Simulation summary

Compound; Case; Theory; Remark; Result
non-crystalline In–Ga–Zn oxide with [In]:[Ga]:[Zn] = 2:1:2; "In atom (neighbours O at 2.05, 2.16, 2.16, 2.18 and 2.39 Å; nearest metal Zn at 3.05 Å; 2.12 Å from the defect) at an O vacancy (charge +1; the missing O was bonded to 2 In and 1 Ga; nearest metals In at 1.7 Å, In at 2.1 Å, Ga at 2.1 Å, Ga at 3.2 Å and Zn at 3.4 Å)"; r2SCAN; "a learned potential made the glass; it may ionize in a larger cell; this form is never the stable one in HSE06"; "atomic s spin population ρ_s in the PAW sphere 0.027 electrons; p-electron spin moment of the atom within its PAW sphere 0.028 electrons; on-site d spin population (PAW sphere) 0.012 electrons"
surface reaction NH3_ads → NH2_ads + H_ads on Mo(110) with 10.7 × 10¹⁴ cm⁻² of preadsorbed O; periodic surface cell of 1.12 square nanometres; harmonic transition-state theory on RPBE//rev-vdW-DF2; "the layer rearranges into a lower form than its reference; the layer has a lower arrangement that the search missed; the barrier may be too high, as the path starts above the reactants' lowest state"; log10 k_b (s⁻¹ per site, unit coverages) at 300 °C 0.6
*CH3CCH2 → *CH2CCH2 + *H on t-WSi2(112) (tetragonal phase, Si-terminated); -; rev-vdW-DF2; -; "C-H separation at the saddle point for the dissociating bond 1.61 Å; absolute value of the transition-state imaginary frequency, frozen slab 1060 cm⁻¹; q_Bader(ads) at the TS -1.72 e; zero-point energy contribution to the forward activation barrier -0.16 eV"
HfCl4 adsorbed on the clean GaP(110) surface; non-dissociative adsorption, θ = 0.80 nm⁻²; RPBE-D3//r2SCAN+rVV10; the same calculation in r2SCAN+rVV10 missed its lab check; adsorption energy E_ads (negative = exothermic) -1.08 eV
Mo on Ta's site in amorphous Ta50C25N25; mean over sites; r2SCAN; "not checked against measurements; a learned potential made the glass; the electronic state varies in some hops; sites were chosen for an easy hop of the host's atom"; "energy barrier for hopping into an adjacent Ta vacancy 1.17 eV; vacancy-hop activation energy relative to Ta self-diffusion (migration barrier difference minus binding energy) 0.01 eV"
Si(001)-(2×1), bare except at the reaction site; "reaction GeH2* → GeH* + H* (decomposition of an adsorbed fragment; the group's H moves to a surface Si atom that is bonded to its site) bridging neighbouring atoms of two dimers in one row (Si and Si), 2.36 nm² simulation cell"; transition-state theory on r2SCAN+rVV10; "this method missed its lab check on barriers; a state with two lone dangling bonds may have a lower, spin-polarized form"; "log₁₀ of the first-order rate constant for barrier crossing at 400 °C, in s⁻¹ 7.4; log₁₀ of the first-order rate constant for barrier crossing at 600 °C, in s⁻¹ 8.7; log₁₀ of the first-order rate constant for barrier crossing at 800 °C, in s⁻¹ 9.6; log₁₀ of the first-order rate constant for barrier crossing at 1000 °C, in s⁻¹ 10.1"
gas-phase elimination of an atomic fluorine anion from ZrFCl⁻ to leave ZrCl; -; ωB97M-V//ωB97X-D3(BJ); "not checked against measurements; a ground state's spin is unsure"; E_diss at 0 K 4.84 eV
organosilicate glass (SiCOH) with one methyl group to three Si (modelled as Si30C10O55H30); reaction Si-CH3 + NH3 → Si-NH2 + CH4 of one molecule with one Si-CH3 bond, mean over 3 typical bonds; PBE0-D3(BJ) on r2SCAN+rVV10 geometries; "the same calculation in r2SCAN+rVV10 missed its lab check on reaction energies; the glass is a bond-switching model"; energy of reaction (referenced to the free gas and pristine glass, with the byproduct desorbed to the gas phase, negative when favorable) -0.60 eV